Computed values

At the r2SCAN meta-GGA level, intermetallic Pt3AgSn4 (10-13) [#164] shows an E_vac − E_F of 4.56 eV.
At the rev-vdW-DF2 level, the (010) face of La3In2Se5 (lanthanum indium selenide) [#65] shows an E_vac − E_F of 4.33 eV.